Calculated properties

Q: What does r²SCAN+rVV10 give for tetragonal Ti₅Te₄(110) on top of tetragonal CaO₂(001)?
A: The closest atomic contact across the interface is 1.64 Å and the interface dipole (ID) is -1.86 eV.

Q: What does r²SCAN+rVV10 give for cubic Fe(110) on top of orthorhombic ScAlN₂(110) [wurtzite (10-10)]?
A: The closest atomic contact across the interface is 1.95 Å and the interface dipole (ID) is 2.30 eV.

Q: What does r²SCAN+rVV10 give for Fm-3m Co2MnSi(110) on I-42d ZnCN2(110)?
A: The closest atomic contact across the interface is 2.07 Å and the interface dipole (ID) is -0.502 eV.

Q: What does r²SCAN+rVV10 give for Fm-3m BaF2(110) on I-42d SiO2(100), fit 2?
A: The closest atomic contact across the interface is 1.58 Å.

Q: What does r²SCAN+rVV10 give for orthorhombic Cu₃Sn(001) on top of tetragonal BaWO₄(001)?
A: The closest atomic contact across the interface is 2.36 Å and the interface dipole (ID) is 0.947 eV.

Q: What does r²SCAN+rVV10 give for hexagonal Zr(0001) on top of palmierite-type Ba₃P₂O₈(0001)?
A: The closest atomic contact across the interface is 2.24 Å and the interface dipole (ID) is 3.97 eV.

Task: estimate the r²SCAN+rVV10 result for trigonal Sc₂C(0001) on top of tetragonal BaS₃(001), coincidence cell 2.
Answer: closest atomic contact across the interface 2.45 Å and interface dipole (ID) -0.0400 eV

Q: What does r²SCAN+rVV10 give for monoclinic Pt₆Si₅(001) on top of trigonal TiS₂(0001)?
A: The closest atomic contact across the interface is 2.35 Å and the interface dipole (ID) is -0.612 eV.

Q: What does r²SCAN+rVV10 give for Fm-3m Pd(100) on Pca21 Bi2MoO6(100)?
A: The closest atomic contact across the interface is 2.06 Å and the interface dipole (ID) is 0.0739 eV.

Task: estimate the r²SCAN+rVV10 result for hexagonal WC(101̄0) on top of cubic GaSb(100).
Answer: closest atomic contact across the interface 2.19 Å

Q: What does r²SCAN+rVV10 give for bcc Nb(110) on top of orthorhombic SrZrO₃(010), coincidence cell 2?
A: The closest atomic contact across the interface is 2.04 Å and the interface dipole (ID) is 1.92 eV.

Q: What does r²SCAN+rVV10 give for monoclinic NbTe₂(201̄) on top of monoclinic Ta₂O₅(100)?
A: The closest atomic contact across the interface is 3.19 Å and the interface dipole (ID) is -0.194 eV.